Calculated properties

At the r2SCAN+D3(BJ) level, GaNaP$_{2}$Se$_{3}$S$_{3}$ [P1] shows a lowest optical phonon frequency at Γ (imaginary shown as negative) of 59.07 cm⁻¹.

According to DFT (PBEsol), RuBaP [P4/nmm] (in the SrRuP lattice) has a resistivity ρ at 300 K of 58 μΩ·cm.

At the DFT (PBEsol) level, Zn$_{2}$RuY$_{2}$ [I4/mmm] (in the Sc$_{2}$RuZn$_{2}$ lattice) shows an electronic DOS in a window of about ±0.2 eV centered on the Fermi energy of 0.422 states/eV per atom, a Drude plasma energy ħω_p averaged over directions of 4.349 eV, a ħω_p,ab of 3.620 eV, a c-axis Drude plasma frequency of 5.526 eV, an orientationally averaged ρλ figure of merit of 15.14 10⁻¹⁶ Ω m² and a basal-plane resistivity scaling figure of merit (ρ$_{0λ}$) of 20.76 10⁻¹⁶ Ω m².

According to HSE06 hybrid DFT, LuSc2N [R-3m] has an E$_{f}$ of -0.9 eV per atom.

According to DFT (PBEsol), wurtzite GaAs (under +4.5% shear between [0001] and [11-20]) has a ΔE vs. the undeformed cell of 4.914 meV per atom and a τ$_{shear}$ of 1.541 GPa.

According to DFT (PBEsol), GaAl$_{3}$Y$_{4}$O$_{12}$ [P-1] has a bulk modulus B$_{0}$ of 201 GPa.

According to HSE12s, Sn$_{2}$TiZr$_{5}$ [I4/mmm] has a computed bandgap energy of 0.0 eV.

According to r2SCAN+SOC, AgCs$_{2}$F$_{3}$ [Immm] (remark: doubtful) has a direction-averaged hole mass m$_{h}$ (harmonic mean) of 5.040 m_0.

According to r2SCAN+SOC, LaSeS [Cm] has a computed bandgap energy of 1.7 eV.

At the rigid-ion Morse (force field) level, Sn$_{2}$ScLiO$_{6}$ [R3] (-1.2% uniaxial deformation along [0001]) shows a ΔE vs. the undeformed cell of 1.084 meV per atom and a σ$_{uniaxial}$ (tensile > 0) of -2.501 GPa.

According to mBEEF, GaAgLaCa [F-43m] (in the CaLaCuGa lattice) has a computed bandgap energy of 0.0 eV.

According to r2SCAN meta-GGA, MoZr$_{5}$ [C2/m] (remark: without LO-TO splitting) has a highest Γ-point phonon frequency of 196 cm⁻¹.

At the r2SCAN meta-GGA level, AuLi2Zn [F-43m] shows an E$_{f}$ of -0.4 eV per atom.

At the MACE-MPA-0+D3(BJ) (machine-learned potential) level, BaSrSe2O6 [R-3] (remark: without LO-TO splitting) shows a highest Γ-point phonon frequency of 753 cm⁻¹.

At the HSE06 hybrid DFT level, ZnHg$_{2}$CdS$_{4}$ [Cm] (-1% uniaxial deformation along [100]) shows an a of 13.45 angstrom, a b-axis lattice constant of 4.086 angstrom, a cell parameter along the c axis of 7.117 angstrom, a mass per unit volume of 6.087 g cm⁻³, a nearest-neighbor distance averaged over all atoms of 2.449 angstrom and a shortest Cd–neighbor distance in the first coordination shell of 2.519 angstrom.

According to HSE06 hybrid DFT, LaRu2SiAs [I4mm] has an average volume per atom of 18 A^3/atom.

According to DFT (PBEsol), ZrRhBi [F-43m] (-1% biaxial strain in the (001) plane) (remark: doubtful) has an ε$_{s}$ of 25.

At the PET-MAD-S 1.6 (machine-learned potential) level, Pb$_{3}$S$_{2}$Se [P-3m1] shows a lowest optical phonon frequency at Γ (imaginary shown as negative) of 40.14 cm⁻¹.

At the DFT (PBEsol) level, YLiC [F-43m] shows a bulk modulus B$_{0}$ of 95 GPa.

According to r2SCAN meta-GGA, AlGeP [R3m] (in the AlSiP lattice) has a computed min. direct gap of 1.597 eV.

At the DFT-LDA level, SnVS$_{2}$Se$_{2}$ [P-3m1] (in the NbSnS$_{2}$Se$_{2}$ lattice) shows an electronic DOS in a window of about ±0.2 eV centered on the Fermi energy of 0.350 states/eV per atom, a spin polarization P close to the Fermi level of 37.30 % and a maximum local spin moment of 0.928 Bohr magnetons.

At the DFT-LDA level, BeSe [P4/nmm] (+0.5% uniaxial strain along [100]) shows a computed bandgap energy of 2.4 eV. As measured, unstrained BeSe (adamantine, F-43m) has a band gap of 4.3 eV (300 K).

At the r2SCAN meta-GGA level, CoNiS$_{2}$ [R-3m] shows a lowest optical phonon frequency at Γ (imaginary shown as negative) of 119.5 cm⁻¹.

According to DFT-LDA, Na3LiCl3Br [P4/mmm] (remark: doubtful: it includes the strain energy of another functional's geometry) has an E$_{f}$ of -1.9 eV per atom.